{"compound": "ordered Ga0.6Al0.4As", "space_group": "Cm, No. 8", "system": "silicon substituting for gallium (Si_{Ga}) (site 2 of 2), sublattice concentration 1/9", "method": "MACE-MPA-0 (machine-learned potential)", "substitutional energy [eV]": 0.8}
{"compound": "GaB2P3", "space_group": "P3m1, No. 156", "system": "selenium substituting for phosphorus (Se_{P}) (next to 1 B), sublattice concentration 1/12", "method": "PET-MAD-S 1.6 (machine-learned potential)", "substitutional energy [eV]": 0.3}
{"compound": "Si5C", "space_group": "I-4m2, No. 119", "system": "nitrogen substituting for carbon (N_{C}), sublattice concentration 1/5", "method": "GGA-PBEsol", "substitutional energy [eV]": -0.6}
{"compound": "Sc5GaN6", "space_group": "P-3m1, No. 164", "system": "hafnium substituting for scandium (Hf_{Sc}) (site 3 of 3), sublattice concentration 1/20", "method": "PET-OMat-S (machine-learned potential)", "substitutional energy [eV]": -0.5}